{"compound": "strontium copper osmium oxide Sr2CuOsO6", "space_group": "#87", "system": "(112) slab, half a plane of O termination above O", "method": "DFT-r2SCAN", "surface energy σ [J m⁻²]": 0.8}
{"compound": "thallium antimony telluride", "space_group": "#166", "system": "(0001) slab, half a plane of Tl termination above Te", "method": "r2SCAN+rVV10", "surface energy σ [J m⁻²]": 0.3}
{"compound": "Mg6Bi2PN", "space_group": "Fm-3m", "system": "(110) surface, ending in 2 Mg over Mg2Bi2PN", "method": "DFT-r2SCAN", "surface energy σ [J m⁻²]": 1.0}
{"compound": "hcp Co", "space_group": "P63/mmc", "system": "(10-10) surface, ending in Co over Co", "method": "DFT-r2SCAN", "surface energy σ [J m⁻²]": 2.4, "experimental value": "Co (β (HCP), P63/mmc): mean surface energy 2.1 J/m²"}
{"compound": "cobalt gallium germanide Co3Ga2Ge2", "space_group": "#71", "system": "(011) slab, Ga termination above Co", "method": "DFT-r2SCAN", "surface energy σ [J m⁻²]": 1.3}
{"compound": "NiCaH3BP2O10", "space_group": "#15", "system": "(10-1) slab, O (out of 3 O) termination above PO, H, 2 O (out of 3 O) and O", "method": "r2SCAN+U", "surface energy σ [J m⁻²]": 0.8}
{"compound": "BaTe", "space_group": "Pm-3m", "system": "(110) surface, ending in BaTe over BaTe", "method": "r2SCAN+rVV10", "surface energy σ [J m⁻²]": 0.5}
{"compound": "Ba(PF6)F", "space_group": "P-1", "system": "(010) surface, ending in F over F and Ba", "method": "DFT-r2SCAN", "surface energy σ [J m⁻²]": 0.4}
{"compound": "VPd2", "space_group": "Immm", "system": "(001) surface, ending in Pd over V", "method": "DFT-r2SCAN", "surface energy σ [J m⁻²]": 1.9}
{"compound": "LaBi2O4I", "space_group": "P4/mmm", "system": "(001) surface, ending in half a plane of I over Bi", "method": "DFT-r2SCAN", "surface energy σ [J m⁻²]": 0.3}
{"compound": "Zr-Co-Ir-In compound ZrCoIrIn", "space_group": "#216", "system": "(100) slab, half a plane of CoIr termination above ZrIn", "method": "DFT-r2SCAN", "surface energy σ [J m⁻²]": 2.2}
{"compound": "half-Heusler BiNiZr", "system": "(100) slab, half a plane of Ni termination above ZrBi", "method": "DFT-r2SCAN", "surface energy σ [J m⁻²]": 1.0}
{"compound": "Re3S4Br", "space_group": "#14", "system": "(011) slab, Br termination above S", "method": "DFT-r2SCAN", "surface energy σ [J m⁻²]": 0.2}
{"compound": "yttrium ruthenium iodide Y6RuI10", "space_group": "#2", "system": "(010) slab, I termination above I and YI", "method": "r2SCAN+rVV10", "surface energy σ [J m⁻²]": 0.2}
{"compound": "Sr3Ag4In4", "space_group": "Immm", "system": "(001) surface, ending in half a plane of SrAg2 over Sr", "method": "DFT-r2SCAN", "surface energy σ [J m⁻²]": 0.7}
{"compound": "barium vanadium oxide Ba2V3O9", "space_group": "#4", "system": "(001) slab, O termination above BaO", "method": "DFT-r2SCAN", "surface energy σ [J m⁻²]": 0.6}
{"compound": "CaLa2Cu2O6", "space_group": "I4/mmm", "system": "(101) surface, ending in CuO over O", "method": "DFT-r2SCAN", "surface energy σ [J m⁻²]": 1.1}
{"compound": "iron sulfide Fe3S", "space_group": "#82", "system": "(110) slab, 2 Fe termination above S", "method": "DFT-r2SCAN", "surface energy σ [J m⁻²]": 0.1}
{"compound": "lanthanum chromium sulfide LaCrS3", "space_group": "#62", "system": "(100) slab, S termination above La", "method": "DFT-r2SCAN", "surface energy σ [J m⁻²]": 0.8}
{"compound": "Ti-Mo-Ru compound Ti2Mo2Ru", "space_group": "#139", "system": "(101) slab, half a plane of Ru termination above Mo", "method": "DFT-r2SCAN", "surface energy σ [J m⁻²]": 3.2}
{"compound": "BaAg2BiP", "space_group": "P4/nmm", "system": "(100) surface, ending in BaAg2BiP over BaAg2BiP", "method": "r2SCAN+rVV10", "surface energy σ [J m⁻²]": 0.7}
{"compound": "Y-Pd-Al compound Y2PdAl8", "space_group": "#123", "system": "(113) slab, 2 Al termination above YAl", "method": "DFT-r2SCAN", "surface energy σ [J m⁻²]": 1.3}
{"compound": "Sr-Al compound Sr2Al", "space_group": "#12", "system": "(100) slab, Sr termination above Sr and Al", "method": "DFT-r2SCAN", "surface energy σ [J m⁻²]": 0.3}
{"compound": "FeVO4·H2O", "space_group": "#2", "system": "(001) slab, O termination above O and FeH2", "method": "r2SCAN+U", "surface energy σ [J m⁻²]": 0.3}
{"compound": "HgTlAsS3", "space_group": "#64", "system": "(111) slab, S (out of TlS) termination above Hg, S, As (out of AsS), S (out of AsS), As (out of AsS), S, Hg, S (out of AsS), Tl, Tl (out of TlS) and S", "method": "r2SCAN+rVV10", "surface energy σ [J m⁻²]": 0.5}
{"compound": "GaSO4F", "space_group": "#15", "system": "(11-1) slab, O termination above S, O and 2 O", "method": "DFT-r2SCAN", "surface energy σ [J m⁻²]": 0.5}
{"compound": "La-Co-Zn compound LaCoZn2", "space_group": "#63", "system": "(010) slab, La termination above 2 Zn", "method": "DFT-r2SCAN", "surface energy σ [J m⁻²]": 1.0}
{"compound": "cubic K2SiF6", "space_group": "Fm-3m", "system": "(110) surface, ending in 2 F over K2SiF2", "method": "DFT-r2SCAN", "surface energy σ [J m⁻²]": 0.2}
{"compound": "rubidium lutetium sulfide RbLuS2", "space_group": "#166", "system": "(0001) slab, half a plane of Rb termination above S", "method": "r2SCAN+rVV10", "remark": "The ionisation energy lies outside the usual range, so it may be wrong", "surface energy σ [J m⁻²]": 0.7}
{"compound": "calcium vanadium oxide CaV4O10", "space_group": "#39", "system": "(100) slab, half a plane of O termination above VO", "method": "DFT-r2SCAN", "surface energy σ [J m⁻²]": 0.6}
{"compound": "wurtzite ZnS", "space_group": "P63mc", "system": "(10-10) surface, ending in ZnS over ZnS", "method": "DFT-r2SCAN", "surface energy σ [J m⁻²]": 0.5}
{"compound": "Y3MgZn4", "space_group": "R-3m", "system": "(0001) surface, ending in half a plane of Mg over Zn", "method": "DFT-r2SCAN", "surface energy σ [J m⁻²]": 1.2}